First-principles data

When a surface Ru atom (bonded to 6 Al and 4 Ru, and to Si of the adsorbate; 0.1 Å below the adsorbate-free surface's top heavy atom) beside intact adsorbed SiF4 on bare (110) face of RuAl (θ = 1.00 nm⁻²) is calculated with PBEsol ΔSCF on r2SCAN+rVV10 geometries (remark: its lab check passed, but had no case like this; partly dissociated, with a bond stretched by over 18%; its calibration, in a metal, may not carry over; at best metastable, as a reacted form is lower), the EB(Ru 3d5/2) (EF = 0, calibrated to one experimental line) is 278.76 eV.
We ran PBEsol ΔSCF on r2SCAN+rVV10 geometries on a surface Ru atom (bonded to 2 H and 9 Ru; 0.1 Å above the adsorbate-free surface's top heavy atom) beside intact adsorbed H2 on bare Ru(0001) (coverage 0.99 per nm²) (remark: partly dissociated, with a bond stretched by over 18%; at best metastable, as a reacted form is lower) and found that its EB(Ru 3d5/2) (EF = 0, calibrated to one experimental line) is 279.78 eV and its Ru 3d5/2 chemical shift referenced to the substrate's own Ru 3d5/2 line is -0.21 eV.